Simulation summary

With RPBE, we obtain for Ti diffusion along the coincidence interface of Mo(110) with Ti-terminated TiN(111) (matched at 14:13 surface cells, rotated by 0.8°, TiN strained by 0.2% and -2.7%) (remark: the same calculation in r2SCAN missed its lab check; an idealized interface) a migration barrier of the pair of substitutional Ti and a vacancy on Mo sites (along [-111]) of 1.32 eV and a migration barrier of the pair of substitutional Ti and a vacancy on Mo sites (along [1-12]) of 1.32 eV.